Simulation summary

Within LDA, CoPd5 (R32) (at 6 GPa) is found to have a volume of 13.4 Å³/atom. Cd3Mg2Se4Te (Imm2) was studied in TM, where its volume equals 28.4 Å³/atom. HfZr3Mo2Si4 (Amm2) was studied in PBEsol, where its volume equals 16.6 Å³/atom. Rb5CuBiAs (R3m) was studied in HSE06, where its volume equals 39.2 Å³/atom.